monoclinic Al3Ga2P3As2 (space group Cm), (100) in-plane biaxial strain of -3% / PBE+D3 / computed energy band gap 1.1 eV
CdHfSi2O7 (space group C2), -0.8% biaxial strain in the (100) plane / PET-OMat-S (machine-learned potential) / strain energy 1.033 meV/atom / direction-averaged in-plane stress σip (positive for tension) -1.681 GPa
hexagonal Si3Ge3N8 (space group P-6) / r2SCAN / mass density 4.338 g/cm3 / average nearest-neighbour interatomic distance 1.761 Å / lattice parameter a 7.824 Å / unit-cell parameter c 2.991 Å / average Si-site bond length (4 nearest neighbors) 1.742 Å
hexagonal SnCo4P (space group P-6m2), at 8 GPa / PBE / V/N 12 Å^3/atom
orthorhombic CoIrRuTa (space group Pmmm), uniaxial strain ε = +1.6% along [100] / PBEsol / electronic DOS in a window of about ±0.2 eV centered on the Fermi energy 0.835 states/eV per atom / avg. Fermi velocity vF 4.013 10⁵ m/s / strain energy 2.519 meV/atom / stress along the uniaxial loading direction (positive for tension) 4.070 GPa
cubic CoMn2V3C (space group Fd-3m) / PBE / maximum local spin moment 1.850 Bohr magnetons
orthorhombic SnReS2Te2 (space group Imm2), (100) in-plane biaxial strain of +1% / r2SCAN / lattice parameter a 6.897 Å / b-axis length 8.573 Å / unit-cell parameter c 11.55 Å / mass density 6.071 g/cm3 / average nearest-neighbour interatomic distance 2.537 Å / shortest center-to-vertex distance in the Te coordination polyhedron 2.762 Å
rhombohedral Fe2Zr2AsI (space group R3m), at 2.5 GPa / GW (G0W0 from PBE) / computed energy band gap 0.4 eV
orthorhombic Ru3PdSi4 (space group Amm2) / MACE-MPA-0 (machine-learned potential) / V/N 13 Å^3/atom
cinnabar-type HgSe (space group P3221) / PET-OMat-S+D3(BJ) (machine-learned potential) / lowest Γ-point phonon frequency excluding acoustic modes (imaginary reported as negative) 30.95 1/cm
tetragonal MoTiN (space group I-4m2), uniaxially strained by +2% along [001], zero transverse strain / LDA / electronic DOS in a window of about ±0.2 eV centered on the Fermi energy 0.549 states/eV per atom / strain energy 4.618 meV/atom / stress along the uniaxial loading direction (positive for tension) 6.022 GPa
CaTiSiO5 (space group C2/c) / PBE0 / computed min. direct gap 5.519 eV